When a C dangling bond (backed by three C, a C on a Si site of the top layer) with added S near the interface of SiO2 on the polar faces of 4H-SiC (model 4) (1.1 Å into the 4H-SiC from its (0001) silicon-face interface with SiO₂ (interface 1)) is calculated with HISS (remark: one site in one model; the site was built around H, so may be tight; a lower structure may be missing; its depth differs with its charge; not checked against measurements), the passivation reaction energy (negative if exothermic) exchanging atoms with orthorhombic S8 (Fermi level at mid-gap of 4H-SiC) is 0.73 eV and the passivation reaction energy (negative if exothermic) from H2S, releasing H2 (Fermi level at mid-gap of 4H-SiC) is 1.22 eV. We ran HISS on a Si dangling bond (backed by two N and one O) with added S near the interface of Si4O5N2 on Si(001) (1.9 Å into the amorphous Si4O5N2 from interface 1) (remark: one site in one model; the site was built around H, so may be tight; a lower structure may be missing; not checked against measurements) and found that its passivation reaction energy (negative if exothermic) exchanging atoms with orthorhombic S8 (Fermi level at mid-gap of Si) is -0.12 eV and its passivation energy E_pass (H₂S in, H₂ out, negative = exothermic) at midgap Fermi level of Si is 0.37 eV. We ran r2SCAN on V_O with added S near the a-Al₂O₃/a-In₃GaZn₂O₈ interface (0.4 Å into the a-Al₂O₃ from interface 1) (remark: one site in one model; a lower structure may be missing; the passivant doesn't stay bonded at the defect; its depth differs with its charge; not checked against measurements) and found that its passivation energy ΔE_pass relative to solid orthorhombic S₈ (negative = exothermic), E_F at midgap of amorphous In₃GaZn₂O₈ is 1.60 eV and its passivation energy by reaction with H₂S and release of H₂, negative if exothermic, Fermi level at midgap of amorphous In₃GaZn₂O₈ is 1.88 eV. We ran r2SCAN on an As dangling bond (backed by one As, one Ga and one In) with added S near the interface of Al₂O₃ on As-terminated In₀.₅Ga₀.₅As(001) (depth 0.9 Å in the In₀.₅Ga₀.₅As, upper As-terminated (001) face against Al₂O₃, interface 1) (remark: one site in one model; the site was built around H, so may be tight; a lower structure may be missing; the passivant also bonds to other atoms; not checked against measurements) and found that its passivation reaction energy (negative if exothermic) exchanging atoms with orthorhombic S8 (Fermi level at mid-gap of In0.5Ga0.5As) is -0.99 eV and its passivation reaction energy (negative if exothermic) from H2S, releasing H2 (Fermi level at mid-gap of In0.5Ga0.5As) is -0.71 eV. We ran HISS on an O vacancy with added S near the interface of SiO₂ on Si₀.₇₅Ge₀.₂₅(001) strained to Si (at a depth of 0.3 Å in the Si₀.₇₅Ge₀.₂₅ from interface 1) (remark: one site in one model; not checked against measurements) and found that its passivation reaction energy (negative if exothermic) exchanging atoms with orthorhombic S8 (Fermi level at mid-gap of Si0.75Ge0.25) is -2.15 eV and its passivation reaction energy (negative if exothermic) from H2S, releasing H2 (Fermi level at mid-gap of Si0.75Ge0.25) is -1.65 eV. We ran r2SCAN on an N vacancy with added S near the interface of SiO2 on Si3N4 (1.1 Å into the amorphous SiO2 from interface 1) (remark: one site in one model; the defect moves or rebonds away from this site; its rebonding leaves an atom further out short of a bond; not checked against measurements) and found that its passivation energy ΔE_pass relative to solid orthorhombic S₈ (negative = exothermic), E_F at midgap of amorphous Si₃N₄ is 0.20 eV and its passivation energy by reaction with H₂S and release of H₂, negative if exothermic, Fermi level at midgap of amorphous Si₃N₄ is 0.48 eV.